## gaseous Co(CO)2(NO)(thf), name: dicarbonyl(nitrosyl)(tetrahydrofuran)cobalt
B2GP-PLYP-D3(BJ)//ωB97X-D3(BJ) results
remark: not checked against measurements
adiabatic ionisation potential (AIP): 7.03 eV
adiabatic electron affinity for forming the anion as weakly bound fragments: 1.11 eV
VDE of the anion (dissociated into weakly bound fragments): 2.00 eV

## hydroxylated bixbyite In2O3(111), with 3.4 bridging OH per nm², band of the bend of OH bonded to three In (the higher in wavenumber of 2 such; one mode per cell) at the reacting site before the step O-H* + MoO2Cl2 → O-MoO2Cl* + HCl, 1.8 nm² cell
PBEsol results
remark: not checked against measurements
IR intensity per cell from the dynamic dipole normal to the surface: 0.9 km/mol